First-principles data

Q: What does DFT (r2SCAN) give for Sr₂IrAuAl₄ (#38)?
A: The DOS(E<sub>F</sub>) (with SOC) is 0.44 per eV per atom.

Q: What does DFT (r2SCAN) give for ScHfPt4Al2 (P-6m2)?
A: The DOS(E<sub>F</sub>) (with SOC) is 0.55 per eV per atom and the atomisation energy per atom including spin-orbit effects is 5.95 eV per atom.

Task: estimate the DFT (r2SCAN) result for orthorhombic Mg<sub>2</sub>In<sub>5</sub>Bi (Pbam).
Answer: DOS(E<sub>F</sub>) (with SOC) 0.44 per eV per atom

Q: What does DFT (r2SCAN) give for trigonal ordered Hf<sub>0.75</sub>Ti<sub>0.25</sub>P (P3m1)?
A: The DOS(E<sub>F</sub>) (with SOC) is 0.30 per eV per atom and the atomisation energy per atom including spin-orbit effects is 5.93 eV per atom.

Task: estimate the DFT (r2SCAN) result for La4SnCSb (Cmcm).
Answer: DOS(E<sub>F</sub>) (with SOC) 0.51 per eV per atom

Q: What does DFT (r2SCAN) give for tetragonal RhPd<sub>15</sub>Bi<sub>4</sub> (P4/mmm)?
A: The DOS(E<sub>F</sub>) (with SOC) is 0.55 per eV per atom.

Q: What does DFT (r2SCAN) give for hexagonal Sc<sub>4</sub>GaSnN<sub>2</sub> (P-6m2)?
A: The DOS(E<sub>F</sub>) (with SOC) is 0.43 per eV per atom.

Q: What does DFT (r2SCAN) give for cubic MgRuIrSn (F-43m)?
A: The DOS(E<sub>F</sub>) (with SOC) is 0.29 per eV per atom.

Q: What does DFT (r2SCAN) give for Sr2PtCuN (P4/mmm)?
A: The DOS(E<sub>F</sub>) (with SOC) is 0.23 per eV per atom.

Task: estimate the DFT (r2SCAN) result for orthorhombic HfPt<sub>2</sub>Zn<sub>2</sub> (Fddd).
Answer: DOS(E<sub>F</sub>) (with SOC) 0.16 per eV per atom and atomisation energy per atom including spin-orbit effects 4.60 eV per atom

Q: What does DFT (r2SCAN) give for orthorhombic Pd<sub>3</sub>Pt (Cmmm)?
A: The DOS(E<sub>F</sub>) (with SOC) is 1.65 per eV per atom.

Q: What does DFT (r2SCAN) give for monoclinic Pd<sub>2</sub>Au<sub>2</sub>Zn<sub>7</sub> (C2/m)?
A: The DOS(E<sub>F</sub>) (with SOC) is 0.26 per eV per atom.

Q: What does r2SCAN+rVV10 give for tetragonal La<sub>2</sub>BiSbTe<sub>2</sub> (P-4m2)?
A: The DOS(E<sub>F</sub>) (with SOC) is 0.11 per eV per atom.

Q: What does r2SCAN+rVV10 give for monoclinic AgTa<sub>4</sub>Se<sub>6</sub>S<sub>2</sub> (C2/m)?
A: The DOS(E<sub>F</sub>) (with SOC) is 0.34 per eV per atom.

Q: What does DFT (r2SCAN) give for Li3NpAs2 (P-3m1)?
A: The DOS(E<sub>F</sub>) (with SOC) is 0.08 per eV per atom.

Task: estimate the DFT (r2SCAN) result for cubic WMn<sub>4</sub>Ir (F-43m).
Answer: DOS(E<sub>F</sub>) (with SOC) 0.71 per eV per atom and atomisation energy per atom including spin-orbit effects 4.43 eV per atom